First-principles data

| Formula | Symmetry | Functional | Result |
|---|---|---|---|
| ScMn₃Pt₄ | Pmma, orthorhombic | DFT (r2SCAN) | Mn spin moment magnitude (with SOC) 4.07 Bohr magnetons |
| NiPt12Zn3 | P4/mmm | DFT (r2SCAN) | Ni spin moment magnitude (with SOC) 0.96 Bohr magnetons |
| TaNb₂VTe₈ | R3m, rhombohedral | r²SCAN+rVV10 | Ta spin moment magnitude (with SOC) 0.40 Bohr magnetons; Nb spin moment magnitude (with SOC) 0.51 Bohr magnetons; V spin moment magnitude (with SOC) 1.35 Bohr magnetons; net spin moment μS from a spin-orbit calculation 3.18 μB per formula unit |
| Mg₂ZrPt₃ | P4/mmm, tetragonal | DFT (r2SCAN) | Zr spin moment magnitude (with SOC) 0.27 Bohr magnetons |